With PBEsol+D3(BJ), we obtain for Na4SiGeS6 in Cm (remark: doubtful: it includes the strain energy of another functional's geometry) an enthalpy of formation of -1.04 eV/atom.
Calculations on Zr substituting for Ti in baddeleyite-type TiO2 in P21/c (1 in 8) with DFT-PBEsol yield a unit-cell edge length a of 4.832 Å, a lattice constant b of 4.912 Å, a cell length c of 5.056 Å, an average distance from the impurity site to the 7 nearest atoms of 2.107 Å and a change in cell volume per atom of 3.043 %.
Calculations on MgZn3O4(11-20) surface in P3m1 (6.6 Å thick) with DFT-PBE yield a surface energy γ of 0.98 J/m^2.
Calculations on MgTa2O6(001) surface in P42/mnm (13.8 Å thick) with DFT (LDA) (remark: doubtful: it includes the strain energy of another functional's geometry) yield a surface energy γ of 2.61 J/m^2.
Calculations on Al2Ga4P2As3Sb in Cm with DFT (r2SCAN) yield an enthalpy of formation of -0.45 eV/atom.
Calculations on a neutral Ta vacancy in ZrTaC2 in R-3m (28-atom cell, from the pure elements) with MACE-MPA-0 (machine-learned potential) yield an energy of formation of 6.16 eV.
With r²SCAN+rVV10, we obtain for the neutral germanium vacancy (site 4 of 4) in Sn2Ge7Si7 in C2 (supercell of 32 atoms) a calculated energy gap between occupied and unoccupied states of 0.000 eV.
Calculations on GaN(10-10) surface (13.9 Å thick) with DFT (r2SCAN) yield an ionisation energy of 5.95 eV. In the lab, GaN (P63mc) shows an ionisation energy of 7.5 eV (p-type; sum of electron affinity and band gap).
Calculations on TiCrTe4 in C2/m with rev-vdW-DF2 yield a mean interlayer distance of 6.439 Å.
With DFT-PBEsol, we obtain for Ti2CO in R-3m a lowest zone-center optical phonon frequency (negative if imaginary) of 247.6 cm^-1.
With DFT-PBEsol, we obtain for Mo2Co(101) surface in I4/mcm (7.4 Å thick) a vacuum work function of 4.66 eV.
With DFT (LDA), we obtain for zinc at the indium position (site 2 of 2) in InGaAlN3 in Cm (1/4 substitution) (remark: doubtful) a total magnetization of the cell of 0.000 Bohr magnetons and a maximum site-projected spin moment of 0.000 Bohr magnetons.
With DFT-PBEsol, we obtain for 2H-SiC (remark: doubtful: it includes the strain energy of another functional's geometry) an enthalpy of formation of -0.27 eV/atom. As measured, SiC (phase not stated) has a formation enthalpy of -65.3 kJ/mol (298 K).
Calculations on RuVO4(010) surface in Cmmm (6.6 Å thick) with DFT (LDA) yield a surface energy γ of 0.92 J/m^2.
Calculations on the neutral cobalt vacancy (site 4 of 5) in Co5Pd in Cm (36-atom simulation cell, Pd-rich chemical potentials) with DFT-PBEsol yield an energy of formation of 2.19 eV.
With DFT-PBE, we obtain for Hg substituting for Al (site 2 of 2) in InGa2Al5N8 in P-42m (1 in 10) a substitution energy of 6.96 eV.
With SevenNet-l3i5 (machine-learned potential), we obtain for a neutral F vacancy (site 3 of 4) in a sheet of BaPbSn2F8 (24-atom cell, from the pure elements) an energy of formation of 4.15 eV.
With DFT (LDA), we obtain for the neutral selenium vacancy in a sheet of HfSe2 (36-atom simulation cell, Hf-rich chemical potentials) (remark: doubtful: it includes the strain energy of another functional's geometry) an energy of formation of 1.27 eV.
With HSE06@PBE, we obtain for GaAlPSb(11-20) surface in R3m (8.2 Å thick) a calculated band gap of 1.43 eV.
Calculations on a sheet of 2H-VS2 in P63/mmc (3 layers) with PBE+D3(BJ) yield a vacuum work function of 5.98 eV.
With r²SCAN+rVV10, we obtain for Ga substituting for Mn in Ba2MnO3 in C2/c (1 in 4) (remark: not the ground state) a calculated energy gap between occupied and unoccupied states of 0.398 eV.
Calculations on Mn2FeO6 in Cmce with PBE+D3(BJ) (remark: not the ground state; doubtful) yield a near-Fermi-level density of states (DOS, window half-width ≈ 0.4 eV) of 0.379 states/eV per atom and a degree of spin polarisation around E_F of -90.80 %.
Calculations on the neutral nitrogen vacancy in WC-type WN (36-atom simulation cell, W-rich chemical potentials) with DFT-PBEsol yield an energy of formation of -0.56 eV.
With DFT (LDA), we obtain for a sheet of α-SnO in P4/nmm (2 layers) an ionisation energy of 4.53 eV. In the lab, SnO (P4/nmm) shows an ionisation energy of 4.65 eV (film, p-type, measured in air, photoelectron spectroscopy in air).